DFT results

amorphous InGaZnO4 of low density (5.53 g/cm³), O atom (bonded to 2 In and 1 Ga; 3.75 Å from the defect) at an O vacancy (charge 0; the missing O was bonded to 2 In and 1 Ga; nearest metals In at 1.9 Å, In at 2.0 Å, Ga at 2.9 Å, Zn at 3.9 Å and Zn at 4.0 Å) by HSE06 on r2SCAN geometries (remark: such values missed their lab check; a learned potential made the glass) -> ¹⁷O QCC (C_Q) 5.44 MHz